DFT results

4H-carborundum (space group P63mc, no. 186), P–Al defect pair (PSi–AlSi), 4H polytype, charge 0, C1 symmetry, atom: the defect's P, with 4 C as neighbours | r²SCAN | on-site force constant along the stiffest axis (all other atoms fixed) 33.2 eV/Å² | second-largest eigenvalue of the single-atom Hessian (all other atoms frozen) 29.7 eV/Å² | smallest eigenvalue of the on-site force-constant matrix with all other atoms held fixed 29.0 eV/Å²